Calculated properties

Formula  Symmetry  Theory  Remark  Pugh ratio (K/G)  Longitudinal wave speed cL [km/s]  Transverse acoustic velocity [km/s]  Mean acoustic wave velocity [km/s]  Debye temperature [K]  Minimum lattice contribution to the thermal conductivity [W m⁻¹ K⁻¹]
Mg7Cu  No. 187  r2SCAN meta-GGA  metallic, and in good metals electrons carry most of the heat  1.69  5.86  3.37  3.74  407  0.94
CuP3O9  Cc  r2SCAN meta-GGA  -  1.35  6.53  3.98  4.40  576  1.6
V6InGa  No. 200  r2SCAN meta-GGA  metallic, and in good metals electrons carry most of the heat  1.99  5.47  3.00  3.34  404  1.0
PdNF  P-1  r2SCAN+rVV10  -  3.05  3.57  1.71  1.92  239  0.68
Ti6FeIr  No. 139  r2SCAN meta-GGA  metallic, and in good metals electrons carry most of the heat  2.26  5.41  2.86  3.19  380  0.99
Fe7Pt6  No. 166  r2SCAN meta-GGA  metallic, and in good metals electrons carry most of the heat  3.46  4.46  2.04  2.30  287  0.84
ScIn2CrO6  No. 146  r2SCAN+U  -  2.23  7.07  3.75  4.19  550  1.6
Ru2AgZn9  No. 123  r2SCAN meta-GGA  metallic, and in good metals electrons carry most of the heat  2.70  4.69  2.33  2.62  324  0.90
Sr2La4Mg2RuO12  No. 139  r2SCAN meta-GGA  metallic, and in good metals electrons carry most of the heat  1.73  6.42  3.67  4.08  509  1.3
PdCuAg4  No. 12  r2SCAN meta-GGA  metallic, and in good metals electrons carry most of the heat  3.73  3.98  1.77  2.00  236  0.66
In3WO7  No. 1  r2SCAN+U  -  2.45  5.81  2.99  3.34  433  1.2
CuZn(SeO3)2  No. 14  r2SCAN meta-GGA  -  1.58  4.67  2.74  3.03  398  1.1
Hf3TaGa2  No. 42  r2SCAN meta-GGA  metallic, and in good metals electrons carry most of the heat  1.61  4.55  2.65  2.94  330  0.78
Zn3As2O6  Pbam  r2SCAN meta-GGA  -  2.77  4.33  2.14  2.40  286  0.76
Pt3Bi4  No. 12  r2SCAN+rVV10  metallic, and in good metals electrons carry most of the heat  3.05  3.06  1.46  1.64  168  0.39
MgAg9Zn2  No. 123  r2SCAN meta-GGA  metallic, and in good metals electrons carry most of the heat  3.40  3.84  1.76  1.99  231  0.62
Ca2Ga  No. 189  r2SCAN meta-GGA  metallic, and in good metals electrons carry most of the heat  1.85  4.42  2.48  2.76  265  0.54
Y5Sc4  I4/mmm  r2SCAN meta-GGA  metallic, and in good metals electrons carry most of the heat  1.77  4.42  2.51  2.79  268  0.55
V6O11F  No. 5  r2SCAN+U  -  2.02  8.95  4.89  5.45  753  2.2
Sr6CaSn3N2  Cmmm  r2SCAN meta-GGA  metallic, and in good metals electrons carry most of the heat  1.33  4.25  2.60  2.87  280  0.56
Bi10Mo3O24  No. 5  r2SCAN meta-GGA  -  1.97  3.63  2.00  2.23  265  0.68
Sc4PSe3  I4/mmm  r2SCAN meta-GGA  metallic, and in good metals electrons carry most of the heat  1.63  5.92  3.44  3.81  419  0.97
Cs3Mo2Cl9  No. 194  r2SCAN+U+rVV10  -  1.78  2.75  1.56  1.73  168  0.34
ScRh2Zn  No. 225  r2SCAN meta-GGA  metallic, and in good metals electrons carry most of the heat  2.41  5.43  2.81  3.14  381  1.0
Y5Mg4Zn  No. 123  r2SCAN meta-GGA  metallic, and in good metals electrons carry most of the heat  1.67  4.74  2.74  3.04  303  0.64
skutterudite CeOs4As12  -  r2SCAN meta-GGA  metallic, and in good metals electrons carry most of the heat  1.48  5.38  3.20  3.55  400  0.94
BaSe2O5  No. 14  r2SCAN meta-GGA  -  1.88  3.73  2.08  2.31  271  0.68
CaPd2Al4  No. 136  r2SCAN meta-GGA  metallic, and in good metals electrons carry most of the heat  3.96  5.25  2.28  2.58  295  0.81
SrCaTi2O6  No. 63  r2SCAN meta-GGA  -  1.72  8.54  4.89  5.43  715  2.0
Ca2LaAg6  No. 191  r2SCAN meta-GGA  metallic, and in good metals electrons carry most of the heat  3.14  3.25  1.54  1.73  179  0.42
Lu3Cu4Ge4  No. 71  r2SCAN meta-GGA  metallic, and in good metals electrons carry most of the heat  1.50  4.70  2.79  3.09  361  0.88
Y2Pd3PtAl4  No. 115  r2SCAN meta-GGA  metallic, and in good metals electrons carry most of the heat  5.23  4.53  1.77  2.00  226  0.64